DFT results

Within vdW-DF2, O incorporated on the N sublattice (site 2 of 5) in monoclinic Zr8C3N5 [Cm] (O doping level: 20%) is found to have a near-Fermi-level density of states (DOS, window half-width ≈ 0.4 eV) of 0.280 states/eV per atom.

Within DFT-PBEsol, In3W [Fm-3m] is found to have a near-Fermi-level density of states (DOS, window half-width ≈ 0.4 eV) of 1.118 states/eV per atom.

Neutral Se on the Pt site in trigonal PtSeTe [P3m1] (periodic cell with 27 atoms) was studied in DFT-r2SCAN, where its near-Fermi-level density of states (DOS, window half-width ≈ 0.4 eV) equals 0.277 states/eV per atom.

Within DFT-PBE, Cr substituting for Mo in W3Mo [R-3m] (under +1% of biaxial strain in the (0001) plane ({111} on the underlying cubic axes), 12.5% Cr) (remark: doubtful) is found to have a near-Fermi-level density of states (DOS, window half-width ≈ 0.4 eV) of 0.549 states/eV per atom.